Calculated properties

r²SCAN gives Bi(TeO3)F in Pca21 a nearest neighbours (Te–O) of 1.89 Å, a nearest neighbours (Bi–O) of 2.24 Å and a nearest neighbours (Bi–F) of 2.33 Å.
r²SCAN predicts that SrSc2Pd3 in P4/mmm has a nearest neighbours (Sc–Pd) of 2.77 Å and a nearest neighbours (Sr–Pd) of 3.30 Å.
r²SCAN predicts that Rh3AgIn4 in R-3m has a nearest neighbours (Rh–In) of 2.76 Å and a nearest neighbours (Ag–In) of 2.83 Å.
r2SCAN+rVV10 gives Cu2PtTe6 in P-31m a nearest neighbours (Pt–Te) of 2.68 Å and a nearest neighbours (Cu–Te) of 2.70 Å.
r²SCAN predicts that PdAu6Sn in P-6m2 has a nearest neighbours (Au–Au) of 2.88 Å, a nearest neighbours (Au–Sn) of 2.92 Å and a nearest neighbours (Pd–Au) of 2.92 Å.
r²SCAN predicts that PaPtCu in P63/mmc has a nearest neighbours (Pt–Cu) of 2.57 Å and a nearest neighbours (Pa–Cu) of 3.02 Å.
r²SCAN predicts that HoIr2 in Fd-3m has a nearest neighbours (Ir–Ir) of 2.65 Å and a nearest neighbours (Ho–Ir) of 3.11 Å.
r²SCAN gives Sm3Rh4Sn13 in Pm-3n a nearest neighbours (Rh–Sn) of 2.66 Å, a nearest neighbours (Sn–Sn) of 2.98 Å and a nearest neighbours (Sm–Sn) of 3.41 Å.